r2SCAN run on rhombohedral Mn3CrHf2 in R-3m (remark: doubtful) finished: net magnetization = 0.5 μ_B/atom
PBEsol run on tetragonal MnCs2F2Cl4 (100) surface in I4/mmm, t_film = 6.9 Å finished: net magnetization = 0.3 μ_B/atom
r2SCAN run on cubic ZnCoMn2 (110) surface in F-43m, t_film = 8.0 Å finished: net magnetization = 2.1 μ_B/atom
HSE06 run on RuCoNi3Ag3 in P1 finished: net magnetization = 0.8 μ_B/atom
LDA run on CuNiTe, (001) surface slab, thickness ≈ 12 Å, indices referred to the ordered cell, Mn substituted for the outermost Cu finished: net magnetization = 0.7 μ_B/atom
PBEsol run on MnYGe, (001) surface slab, thickness ≈ 14 Å, indices referred to the ordered cell, Ga substituted for the outermost Y finished: net magnetization = 0.7 μ_B/atom
HSE06 run on hexagonal Pt3U in P6_3/mmc finished: net magnetization = 0.4 μ_B/atom
PBEsol run on triclinic Zn2CuP2O8 (001) surface in P-1, t_film = 18.4 Å finished: net magnetization = 0.1 μ_B/atom
PBEsol run on tetragonal Cu2Co (001) surface in I4/mmm, t_film = 5.5 Å finished: net magnetization = 0.5 μ_B/atom
r2SCAN+rVV10 run on tetragonal CrTi2Zr2N5 (110) surface in I4/mmm, t_film = 8.7 Å finished: net magnetization = 0.3 μ_B/atom
r2SCAN+rVV10 run on Co6PdNi in P3m1, (11-20) surface, 5.0 Å film finished: net magnetization = 1.6 μ_B/atom
PBEsol run on orthorhombic PdRh5Mn6 in Cmmm finished: net magnetization = 2.1 μ_B/atom
r2SCAN+rVV10 run on tetragonal Co2Sr3O4Cl2 (101) surface in I4/mmm, t_film = 11.4 Å finished: net magnetization = 0.5 μ_B/atom
AM05 run on trigonal CoRh5 (10-10) surface in P-3m1, t_film = 9.2 Å finished: net magnetization = 0.3 μ_B/atom
BEEF-vdW run on tetragonal FeGdSi in P4/nmm finished: net magnetization = 2.5 μ_B/atom [expt.: saturation moment per atom 2.37 μB (PbFCl type)]
HSE06 run on tetragonal RuCrNbTa (110) surface in P4mm, t_film = 6.6 Å finished: net magnetization = 0.5 μ_B/atom
r2SCAN run on HfMoO4 in Cmmm, (100) surface, 13.4 Å film finished: net magnetization = 0.3 μ_B/atom
PBEsol run on clinopyroxene CoSrGe2O6 finished: net magnetization = 0.3 μ_B/atom
PBEsol run on monoclinic Ni7Pt3 (100) surface in C2/m, t_film = 12.8 Å finished: net magnetization = 0.6 μ_B/atom
HSE06+D3(BJ) run on V4Se3S5 in Cm finished: net magnetization = 0.4 μ_B/atom
HISS run on Pd2PtCo3, (100) surface slab, thickness ≈ 11 Å, indices referred to the ordered cell, Cu substituted for the outermost Pd finished: net magnetization = 1.2 μ_B/atom
optB88-vdW run on L12 TaCo3 in Pm-3m, (311) surface, 4.3 Å film finished: net magnetization = 0.5 μ_B/atom
PBEsol run on Cr5MnRh6 in Cmmm, (010) surface, 16.9 Å film (remark: not the ground state; doubtful) finished: net magnetization = 0.4 μ_B/atom
PBEsol run on tetragonal Ru4CrTi3 (110) surface in P4/mmm, t_film = 10.7 Å (remark: doubtful) finished: net magnetization = 0.1 μ_B/atom